| Formula | Symmetry | System | Method | Remark | Result |
|---|---|---|---|---|---|
| InB3N3Sb | Pmm2 | under 8 GPa | PBE+D3(BJ) | - | longest In bond length in the first coordination shell 2.218 Å; volumetric strain -26.35 % |
| ScIn2GaN4 | Cmmm | +1.2% biaxial strain parallel to (001) | PBE | - | longest In bond length in the first coordination shell 2.321 Å; strain along the (001) plane normal -1.035 % |
| In3AsSb2 | Imm2 | - | PBE | - | longest In bond length in the first coordination shell 2.873 Å |
| In3GaPSb3 | Pmm2 | +2.4% uniaxial strain along [001] | PBE | - | longest In bond length in the first coordination shell 2.846 Å; average transverse strain -0.779 % |
| Sr2Cu3InO7 | Pmmm | - | PBE | - | longest In bond length in the first coordination shell 2.362 Å |
| Sc2In2AlN5 | C2/m | +0.75% uniaxial strain along [010] | r2SCAN | - | longest In bond length in the first coordination shell 2.402 Å; average transverse strain -0.157 % |
| InAu3O2 | Pmma | +2.25% strain applied along the [001] axis | r2SCAN | - | longest In bond length in the first coordination shell 2.388 Å; average transverse strain -0.908 % |
| ordered InAs0.5Sb0.5 | C222 | - | PBE | - | longest In bond length in the first coordination shell 3.184 Å |
| In2GaAlAs4 | Pmm2 | -1.6% biaxial strain parallel to (100) | PBEsol | - | longest In bond length in the first coordination shell 2.600 Å; strain along the (100) plane normal 1.163 % |
| In3NSb2 | Immm | under 3 GPa | PBE+D3(BJ) | - | longest In bond length in the first coordination shell 2.680 Å; volumetric strain -5.036 % |
| ordered Al0.5In0.5N | Cm | +1.5% biaxial strain parallel to (001) | r2SCAN | - | longest In bond length in the first coordination shell 2.191 Å |
| Ag5InSn2 | Pmm2 | +1.6% biaxial strain parallel to (010) | PBE | - | longest In bond length in the first coordination shell 3.302 Å; strain along the (010) plane normal -2.021 % |
| YSc2In3N6 | Cm | -2.4% biaxial strain parallel to (001) | PBE | - | longest In bond length in the first coordination shell 2.490 Å; strain along the (001) plane normal 2.425 % |
| In5AlP6 | Pm | +1% biaxial strain parallel to (001) | PBE | - | longest In bond length in the first coordination shell 2.638 Å; strain along the (001) plane normal -0.535 % |
| ordered In0.875Ga0.125 | Cmmm | +1.5% strain applied along the [100] axis | PBE | - | longest In bond length in the first coordination shell 3.396 Å; average transverse strain -0.696 % |
| ScIn4GaN6 | C2/m | -0.8% biaxial strain parallel to (001) | PBEsol | - | longest In bond length in the first coordination shell 2.350 Å; strain along the (001) plane normal 0.793 % |
| In3Se2S | Cm | -3% biaxial strain parallel to (001) | PBE+D3(BJ) | - | longest In bond length in the first coordination shell 2.789 Å; strain along the (001) plane normal 2.184 % |
| Sc2InN3 | C2/m | +0.75% strain applied along the [001] axis | PBEsol | - | longest In bond length in the first coordination shell 2.335 Å; average transverse strain -0.166 % |
| Ag2In3 | C2/m | - | PBEsol | doubtful: the k-mesh, or the interpolation on it, may be too coarse | longest In bond length in the first coordination shell 3.295 Å |
| Pd2Au2In3Sn | Amm2 | - | LDA | - | longest In bond length in the first coordination shell 3.022 Å |
| orthorhombic LaInO3 | Pnma | +2% biaxial strain parallel to (001) | PBE | - | longest In bond length in the first coordination shell 2.255 Å; strain along the (001) plane normal -1.910 % |
| In6SbBi5 | Pmm2 | - | PBE | - | longest In bond length in the first coordination shell 3.954 Å |
| Au3InSb | P2/m | - | PBEsol | doubtful | longest In bond length in the first coordination shell 3.511 Å |
| In5Sb4Bi | Imm2 | - | PBEsol | - | longest In bond length in the first coordination shell 2.897 Å |
| In3Al2As2Sb3 | Imm2 | - | PBE | - | longest In bond length in the first coordination shell 2.833 Å |
| In4PAs2Sb | Pmm2 | +2.4% biaxial strain parallel to (001) | PBEsol | - | longest In bond length in the first coordination shell 2.825 Å; strain along the (001) plane normal -2.814 % |
| Ba5In4S7Te4 | Imm2 | -1% biaxial strain parallel to (001) | PBEsol | - | longest In bond length in the first coordination shell 2.781 Å; strain along the (001) plane normal 0.861 % |
| Mg2AuIn | Pmm2 | -1% biaxial strain parallel to (010) | PBE | - | longest In bond length in the first coordination shell 3.427 Å; strain along the (010) plane normal 0.731 % |
| CuIn2Al3O8 | Cm | +0.8% biaxial strain in the (001) plane | PBE | - | longest In bond length in the first coordination shell 2.325 Å; strain along the (001) plane normal -0.848 % |
| InAlSe3 | C2/m | +3% strain applied along the [100] axis | PBEsol | - | longest In bond length in the first coordination shell 2.709 Å; average transverse strain -1.034 % |
| ordered Sc0.8In0.2N | C2/m | -1% strain applied along the [010] axis | PBEsol | - | longest In bond length in the first coordination shell 2.322 Å; average transverse strain 0.211 % |
| AlIn2GaN2As2 | P2 | +0.8% strain applied along the [010] axis | PBE | - | longest In bond length in the first coordination shell 2.564 Å; average transverse strain -0.303 % |